free-standing HfO₂ slab (parent phase: tetragonal P42/nmc, orientation: (112), cation layers: 8), indices referred to a 3.6 × 3.6 × 5.2 Å cell, 1 × (2 N substituting for 3 O) per 36 Å² surface cell on each side by PBEsol on r2SCAN+rVV10 geometries (remark: not checked against measurements; the bare film is only metastable; it may have no barrier to the lower form; only metastable) -> ΔE per 3 O → 2 N substitution (vs. bare film, NH₃ in, H₂O out, negative if favorable) 3.796 eV
free-standing ZrO₂ slab (parent phase: tetragonal P42/nmc, orientation: (110), cation layers: 6), indexed to lattice parameters 3.6, 3.6 and 5.2 Å, peroxo groups on both faces, from 1 added O per 26 Å² cell on each by HSE06 on r2SCAN+rVV10 geometries (remark: not checked against measurements; the bare film is only metastable; it may have no barrier to the lower form; only metastable) -> ΔE per O added as peroxide (from bare film + O₂, ΔE < 0 favourable) 0.028 eV, ionization energy shift with respect to the bare film (referenced to the bulk band edge, average of both faces) 0.01 eV